α-cristobalite SiO2(101) slab with a surface concentration of 4.9 F atoms per nm², ligand transfer F* + SiHCl(CH3)2 → Cl* + SiHF(CH3)2, which hands Cl to a top Si atom (originally bonded to 3 O and 1 F), 1.63 nm^2 surface supercell by ωB97M-V//r2SCAN+rVV10 (remark: not checked against measurements) → pre-reaction adsorption energy, negative for a bound state -0.43 eV, reaction energy from the separated reactants to the separated products 0.12 eV, reaction energy to the adsorbed products, referenced to the separated reactants, excluding desorption -0.17 eV, energy of the desorbed gaseous product relative to its adsorbed state 0.29 eV
amorphous GaZnO_x (Ga/Zn = 5/1), Ga atom (neighbours O at 1.80, 1.82, 1.84 and 1.88 Å; nearest metal Ga at 3.01 Å; 4.89 Å from the defect) at an O vacancy (charge +1; the missing O was bonded to 3 Ga; nearest metals Ga at 1.8 Å, Ga at 2.1 Å, Ga at 2.6 Å, Ga at 3.1 Å and Ga at 3.1 Å) by r2SCAN (remark: not checked against measurements; a learned potential made the glass; this method's Ga and In couplings were 30 to 70% too small in two measured radicals; the isotropic part lacks core polarization; this form is never the stable one in HSE06) → isotropic hyperfine coupling a_iso of gallium-69 25.8 MHz, smallest-magnitude principal value of the ⁶⁹Ga hyperfine tensor 24.5 MHz, principal ⁶⁹Ga hyperfine coupling constant of intermediate magnitude 25.0 MHz, largest-magnitude principal value of the ⁶⁹Ga hyperfine tensor 27.9 MHz
hydroxylated monoclinic ZrO2(-111), with 4.5 bridging OH per nm², carrying the product of O-H* + Ru(EtCp)2 → O-Ru(EtCp)* + EtCpH, reaction Ru(EtCp)* + H2 → RuH* + EtCpH, 1.33 nm² cell, gas at 10 Pa by transition-state theory on ωB97M-V//r2SCAN+rVV10 (remark: not checked against measurements; a lower path may exist; the precursor's own reaction is doubtful) → Arrhenius activation energy at 250 °C, relative to the adsorbed state 1.53 eV, lg(k/s⁻¹) for the reaction starting from the adsorbed state, 250 °C -1.8, log kb (base 10, backward reaction, s⁻¹) at 250 °C 2.1, log10 of the site-normalized forward reaction rate in s⁻¹ at 250 °C, treating the reaction as irreversible -10.8
ZnTe in No. 216, Cl replacing Te (Cl_Te), each chemical potential set to the energy per atom of the pure element by HSE06 (remark: not checked against measurements) → defect formation energy at mid-gap 0.15 eV, defect charge state q (EF at midgap) 1 e, defect formation energy ΔHD,q (q = +1, EF = EV) -1.01 eV, defect formation energy ΔHD,q (q = -1, EF = EV) 2.54 eV
fluorinated anatase TiO2(101) at an F density of 10.3 per nm², reaction Ti(acac)4* → Ti vacancy + Ti(acac)4(g) at a top Ti atom (originally bonded to 4 O and 2 F), 1.16 nm^2 surface supercell by rev-vdW-DF2//r2SCAN+rVV10 (remark: not checked against measurements; crowded by its periodic images) → desorption energy of the etching product 2.86 eV
aqueous cleavage of the Si-H bond of Si(OH)-H on an edge of a ten-atom cage cut from silicon and capped with H, as on a (100) face (a cluster model of silicon) by F⁻, explicit solvation by 3 further H2O, 1 mol dm⁻³ etchant, by an associative mechanism by r2SCAN-D4/SMD//B3LYP-D4 (remark: this method missed its lab check; no saddle was found, so a constrained structure stands in for it) → ΔG‡(TS1) vs. separated reactants (Si–F formation, 25 °C) 49.1 kJ mol⁻¹
HfO2 in the monoclinic P21/c phase with cation-site fractions of 6.25% Gd and 3.12% Si and a compensating O-site vacancy fraction of 1.56%, fully relaxed, single Hf29Gd2SiO63 SQS by r2SCAN (remark: not checked against measurements) → min(apc, bpc, cpc) 5.144 Å, median of the three pseudocubic lattice parameters 5.182 Å, length of the longest pseudocubic cell edge 5.338 Å
non-crystalline InGaZnO4, Ga atom (bonded to 5 O; 2.62 Å from the defect) at interstitial H (charge +1; as a hydroxyl; nearest metals Zn at 2.2 Å, In at 2.5 Å, In at 2.6 Å, Ga at 2.6 Å and In at 2.7 Å) by HSE06 on r2SCAN geometries (remark: such values missed their lab check; a learned potential made the glass) → quadrupole interaction constant C_Q of the ⁷¹Ga nucleus 19.4 MHz
amorphous InZnO_x (In/Zn = 2/1), Zn atom (bonded to 4 O; 3.32 Å from the defect) at interstitial H (charge -1; as H on metal; nearest metals Zn at 1.6 Å, Zn at 1.7 Å, In at 3.0 Å, Zn at 3.3 Å and In at 3.4 Å) by r2SCAN (remark: such values missed their lab check; a learned potential made the glass; usually not the lowest form at this charge) → ⁶⁷Zn C_Q -20.6 MHz, EFG asymmetry parameter η 0.74
a free-standing (100) film of 8 cation layers cut from tetragonal (P42/nmc) HfO2, indexed on a 3.6 × 3.6 × 5.2 Å cell, with 3 H2O taken up on each face per 37 Å² cell by one-shot HSE06 on r2SCAN+rVV10 orbitals and geometries (remark: not checked against measurements; it may have no barrier to the lower form; some molecules are loosely bound and turn easily; sensitive to the arrangement of H; only metastable; the k-mesh can miss a band edge) → electron affinity (EA) based on the bulk conduction band edge, averaged over the top and bottom surfaces 0.93 eV
a-Si3N4 with 4.3×10¹⁴ cm⁻² NH2 and 4.3×10¹⁴ cm⁻² NH versus a-SiO2 with 4.1×10¹⁴ cm⁻² OH, initial uptake of HfCl4 after the inhibitor bis(dimethylamino)dimethylsilane (100 Pa; a layer with a one-molecule gap in each cell wherever it stays), p_precursor = 10 Pa by transition-state theory on ωB97M-V//r2SCAN+rVV10 (no better than guessing on published processes) (remark: r2SCAN+rVV10 missed its lab check on sticking probabilities; first steps on ideal surfaces, not a film's selectivity; one patch of a glass that a learned potential made; the slab has a lower form; this approach missed its lab check on selectivity; uptake on Si3N4 may be too high; uptake on SiO2 may be too high) → log10(R_Si3N4/R_SiO2) for uptake at 150 °C 0.0, log10(R_Si3N4/R_SiO2) for uptake at 250 °C 0.0, log10(R_Si3N4/R_SiO2) for uptake at 350 °C 0.1
N adatom on Rh(111) precovered with 4.0 C atoms per nm², cell cross-section 1.01 nm^2 by r2SCAN+rVV10//rev-vdW-DF2 (remark: the same calculation in rev-vdW-DF2 missed its lab check on clean surfaces; the slab's lower magnetic state isn't used) → E_f (vs. NH3(g), H2(g)) 0.91 eV, coverage-induced change in adsorption energy from the clean surface (positive if weaker) 0.56 eV